DFT results

crystal; symmetry; system; functional; remark; binding energy (positive if they attract) (Nb_Hf(+1) + N_i(+3) → Nb_Hf–N_i(+4)) [eV]; binding energy (positive if they attract) (Nb_Hf(+1) + N_i(+2) → Nb_Hf–N_i(+3)) [eV]; binding energy (positive if they attract) (Nb_Hf(+1) + N_i(+1) → Nb_Hf–N_i(+2)) [eV]; binding energy (positive if they attract) (Nb_Hf(+1) + N_i(-1) → Nb_Hf–N_i(0)) [eV]
monoclinic HfO2; P21/c; Nb on Hf's site next to interstitial N; DFT (r2SCAN); "Nb_Hf–N_i can rearrange into a lower defect; N_i can rearrange into a lower defect"; -0.28; -0.36; 0.02; 0.66